Calculated properties

* chlorine-doped 2H-WS2 (P63/mmc) at a doping concentration of 2.3×10²¹ cm⁻³ (6.25% of S sites), bulk layered crystal, periodic array of neutral dopants, at the undoped r2SCAN+rVV10 lattice, no spin-orbit coupling: TASK on r²SCAN+rVV10 geometries (remark: not checked against measurements; its carriers are neither clearly free nor bound; the conduction band edge is ill-defined) shift on doping of the fourth-lowest level into which the conduction band edge splits 0.095 eV, spectral weight of the fourth-lowest level into which the conduction band edge splits 9 %
* hexagonal SiC (4H, P6₃mc) with 3.0×10²¹ P atoms/cm³ occupying 6.25% of the C positions, periodic array of neutral dopants, site beside 4 Si (hexagonal), at the undoped r2SCAN lattice, site symmetry 3m, no spin-orbit coupling: TASK on r²SCAN geometries (remark: not checked against measurements; another form is close in energy, and other methods may prefer it; its carriers are neither clearly free nor bound; the conduction band edge is ill-defined) shift on doping of the fourth-lowest level into which the conduction band edge splits 0.216 eV, spectral weight of the fourth-lowest level into which the conduction band edge splits 11 %